First-principles data

Crystal, Space group, System, Method, Result
WRe3S6Te2, P3m1, -, r²SCAN+rVV10, ΔE_f -0.34 eV atom⁻¹
AgCuTl2S4 (silver copper thallium sulfide), I-42m, under biaxial strain of +3.6% in the (001) plane, PET-MAD-S 1.6 (machine-learned potential), E(ε) − E(0) 8.932 meV atom⁻¹; avg. in-plane stress (+ = tension) 1.643 GPa
intermetallic Ag3TiAl4, P4/mmm, cell parameters taken from Ag3CoAl4, r²SCAN, lowest optical phonon frequency at Γ (imaginary shown as negative) 68.23 cm⁻¹
intermetallic TaIr, Cmcm, -, BEEF-vdW, ΔE_f -0.56 eV atom⁻¹